Compound & Case & Functional & C-H distance in the transition state (breaking bond) [Å] & Magnitude of the transition state's imaginary frequency (rigid slab) [cm-1] & Net Bader charge on the adsorbate in the transition state [e] & Zero-point correction to the forward barrier [eV] \\
\hline
splitting of adsorbed Rh(acac)(CO)2 into Rh(CH3C(O)CHC(CH2)O)(CO)2* and H* on Rh(111) with a preadsorbed CO density of 3.8 per nm² & 1.57 nm² cell, acac: acetylacetonate & rev-vdW-DF2 & 1.45 & 752 & -0.14 & -0.14 \\